Computed values

| Formula | Symmetry | System | Functional | max(α_a, α_b, α_c) − min(α_a, α_b, α_c) for 300–1600 K (MD, universal ML potential) [ppm/°C] |
|---|---|---|---|---|
| orthorhombic Ta2Ba2O7 | Cmcm | temperature: 1600 | PET-MAD | 27.5 |